First-principles data

PET-OMat-S (machine-learned potential) run on RhAl3 [Cmcm, #63] (remark: without LO-TO splitting) finished: highest Γ-point phonon frequency = 394 cm⁻¹
PBEsol run on LaZr3N4 [Pm-3m] (remark: without LO-TO splitting) finished: highest Γ-point phonon frequency = 567 cm⁻¹